transition-state theory with Eckart tunneling on ωB97M-V//ωB97X-D3(BJ) gives the gas-phase abstraction Ti(CH3CH(CH3)O)4 + OH → Ti(CH3CH(CH2)O)(CH3CH(CH3)O)3 + H2O (remark: not checked against measurements; overstated, as the saddle lies below the reactants) a log₁₀[k∞(100 °C)/(cm³ molec⁻¹ s⁻¹)] of -11.5, a log₁₀[k∞(200 °C)/(cm³ molec⁻¹ s⁻¹)] of -11.9, a log₁₀[k∞(300 °C)/(cm³ molec⁻¹ s⁻¹)] of -12.2 and a log₁₀[k∞(400 °C)/(cm³ molec⁻¹ s⁻¹)] of -12.3. transition-state theory with Eckart tunneling on PW6B95-D3(BJ)//ωB97X-D3(BJ) predicts that the gas-phase allyl/hydride exchange between CpMo(CO)2(C3H5) and GeH₄, forming CpMo(CO)2H and GeH₃CH₂CHCH₂ (remark: not checked against measurements) has a log₁₀[k∞(100 °C)/(cm³ molec⁻¹ s⁻¹)] of -36.4, a log₁₀[k∞(200 °C)/(cm³ molec⁻¹ s⁻¹)] of -31.5, a log₁₀[k∞(300 °C)/(cm³ molec⁻¹ s⁻¹)] of -28.3 and a log₁₀[k∞(400 °C)/(cm³ molec⁻¹ s⁻¹)] of -26.1. transition-state theory with Eckart tunneling on PW6B95-D3(BJ)//ωB97X-D3(BJ) gives the homogeneous gas-phase protolytic reaction between SiH(CH₃)₂(OCH₃) and CH₃OH producing SiH(CH₃)(OCH₃)₂ and CH₄ (remark: the same calculation in ωB97M-V missed its lab check on rates) a log₁₀[k∞(100 °C)/(cm³ molec⁻¹ s⁻¹)] of -36.7, a log₁₀[k∞(200 °C)/(cm³ molec⁻¹ s⁻¹)] of -32.2, a log₁₀[k∞(300 °C)/(cm³ molec⁻¹ s⁻¹)] of -29.1 and a log₁₀[k∞(400 °C)/(cm³ molec⁻¹ s⁻¹)] of -27.0. transition-state theory with Eckart tunneling on ωB97M-V//ωB97X-D3(BJ) gives the vapor-phase protolysis Rh(hfac)(CO)₂ + HCOOH -> Rh(HCOO)(CO)₂ + Hhfac (Hhfac: hexafluoroacetylacetone (enol), hfac: hexafluoroacetylacetonate) (remark: this method missed its lab check on rates; part of the path wasn't followed, so the barrier may be higher) a log₁₀[k∞(100 °C)/(cm³ molec⁻¹ s⁻¹)] of -16.8, a log₁₀[k∞(200 °C)/(cm³ molec⁻¹ s⁻¹)] of -16.1, a log₁₀[k∞(300 °C)/(cm³ molec⁻¹ s⁻¹)] of -15.7 and a log₁₀[k∞(400 °C)/(cm³ molec⁻¹ s⁻¹)] of -15.4.